Calculated properties

[DFT (PBEsol)] CsCuIrCl6 (P312): formation energy per atom = -0.89 eV per atom
[hybrid DFT (HSE06)] ilmenite-type CuVO3 (R-3): formation energy per atom = -1.78 eV per atom
[hybrid DFT (HSE06)] HfV3 (P4/nmm): formation energy per atom = 0.09 eV per atom
[PET-OMat-S (machine-learned potential)] ordered FeNi2Se0.5S1.5 (Cm): formation energy per atom = -0.27 eV per atom
[hybrid DFT (HSE06)] Ca2NiLi3Ga4 (P-4m2) (remark: doubtful: it includes the strain energy of another functional's geometry): formation energy per atom = -0.26 eV per atom
[DFT (PBEsol)] ordered In0.5Al0.5Te (I4/mcm), initialized in the I4/mcm phase: formation energy per atom = -0.34 eV per atom
[MS-PBEl] In2ZnSnSe4 (I-42m): formation energy per atom = -0.33 eV per atom
[DFT (r2SCAN)] Sc2GeTe4 (Fd-3m): formation energy per atom = -0.98 eV per atom
[DFT (PBEsol)] MoNi3Cu4 (P-4m2): formation energy per atom = 0.14 eV per atom
[r²SCAN+rVV10] VMo3Se5Te3 (P3m1): formation energy per atom = -0.43 eV per atom
[optPBE-vdW] SbTeSe4 (C2/c) (remark: doubtful: it includes the strain energy of another functional's geometry): formation energy per atom = -0.06 eV per atom
[SOGGA] Au5InF8 (C2/m) (remark: doubtful: it includes the strain energy of another functional's geometry): formation energy per atom = -0.89 eV per atom